rutile tin dioxide, point defect O_i, charge +1, spin 1/2, about C1 symmetry, nucleus: Sn with 6 O at 1.96 to 2.10 Å, 2.09 Å from the atom with the most spin by r2SCAN on HSE06 geometries (remark: the isotropic part lacks core polarization) -> isotropic component of the tin-119 hyperfine tensor 52.0 MHz, axial component b of the tin-119 hyperfine tensor (A∥ = A_iso + 2b) -2.38 MHz